Computed values

DFT-HSE06 predicts that the (11-20) surface of CdCN2 (space group R-3m) (8.8 Å film) has a surface energy per unit area of 0.46 J/m2.

r2SCAN+rVV10 predicts that the (110) surface of CoAgAl (space group I4mm) (8.2 Å film) (remark: doubtful: it includes the strain energy of another functional's geometry) has a surface energy per unit area of 1.94 J/m2.

DFT-r2SCAN predicts that Au5Cu6Zn (space group Immm, #71) has a DOS near E_F (about ±0.4 eV) of 0.281 states/eV per atom.

r2SCAN+D3(BJ) predicts that Bi8TeSe3S2 (space group Pm, #6) has a cell volume per atom of 30.7 Å³ per atom.

HSE06+D3 gives Hf2SSe3 (space group Pmn21, #31) an electron band mass of 0.53 mₑ.

DFT-HSE06 predicts that a thin (110)-oriented layer of Sr4ZnIn (about 8 Å thick, with Al for the outermost In) has a calculated VBM–CBM gap of 0.00 eV.

DFT-HSE06 predicts that a P_i[0] center in La3PSe2 (space group C2/m, #12) (36-atom cell, from the pure elements) (remark: doubtful: it includes the strain energy of another functional's geometry) has a ΔE_f of 1.62 eV.

HISS gives the (001) face of ZrPtSi2 (space group Cmcm, #63) (7.8 Å film) (remark: doubtful: it includes the strain energy of another functional's geometry) a surface energy per unit area of 1.76 J/m2.

DFT (LDA) gives a Sr_W center in C40 WSi2 (1 in 9) (remark: doubtful: it includes the strain energy of another functional's geometry) a ΔE_sub of 4.12 eV.

DFT-PBEsol predicts that a V_Si[0] center (next to 2 Si) in La3PtSi3 (space group P-1, #2) (28-atom cell) has a DOS near E_F (about ±0.4 eV) of 0.799 states/eV per atom.

MACE-MPA-0 (machine-learned potential) predicts that La2Zn6SiGe (space group Amm2, #38) has a polycrystalline shear wave velocity of 2.552 km s⁻¹ and an elastic-constant Debye temperature T_D of 313.4 K.

BEEF-vdW predicts that In3Ga3P2Sb4 (space group Cm, #8) has a DOS near E_F (about ±0.4 eV) of 0.116 states/eV per atom.

rev-vdW-DF2 predicts that the (100) face of Y4AsTe3 (space group I4/mmm, #139) (12.0 Å film) has a vacuum work function of 3.36 eV.

DFT-r2SCAN gives a Cu_Ir center in CaIr2Al9 (space group P6/mmm, #191) (25% Cu) a lattice parameter along the a axis of 8.066 Å, a unit-cell parameter c of 3.941 Å, an average bond length at the dopant site (9 nearest neighbors) of 2.518 Å and a change in cell volume per atom of -1.124 %.

DFT-HSE06 gives the (010) surface of LiLa2SbO6 (space group P21/c) (8.6 Å film) a surface energy per unit area of 1.13 J/m2.

WC gives Ca4MgZn3 (space group I4/mmm) (remark: doubtful: it includes the strain energy of another functional's geometry) a formation energy of -0.11 eV per atom.

DFT-PBEsol predicts that Ca2Zn3Al (space group P63/mmc) (remark: without LO-TO splitting) has a highest optical phonon frequency at Γ of 261 1/cm.

OFR2 gives the (101) face of RhPd5 (space group P4/mmm, #123) (10.6 Å film) a vacuum work function of 4.79 eV.

rVV10 predicts that MgZr2In (space group P4/mmm, #123) has a DOS near E_F (about ±0.4 eV) of 0.855 states/eV per atom.

vdW-DF2 predicts that an In_Ag center in TiAg2 (space group P6/mmm, #191) (1 in 18) (remark: doubtful: it includes the strain energy of another functional's geometry) has a ΔE_sub of -0.22 eV.

MACE-MPA-0 (machine-learned potential) predicts that InGa2Sb3 (space group C2221, #20) (remark: without LO-TO splitting) has a highest optical phonon frequency at Γ of 132 1/cm.

DFT-HSE06 predicts that a V_Mo[0] center (site 3 of 3) in Mo3Rh5 (space group Amm2, #38) (32-atom cell, Mo-rich) (remark: doubtful: it includes the strain energy of another functional's geometry) has a ΔE_f of 2.74 eV.

MACE-MPA-0 (machine-learned potential) gives Ca4HfPtO8 (space group P2/m, #10) a formation energy of -2.78 eV per atom.

r2SCAN+rVV10 gives the (100) face of MgMnGe (space group P4/nmm, #129) (9.6 Å film) a DOS near E_F (about ±0.2 eV) of 0.489 states/eV per atom, a spin polarization P close to the Fermi level of -22.59 % and a highest spin magnetic moment among all atomic sites of 3.356 μ_B.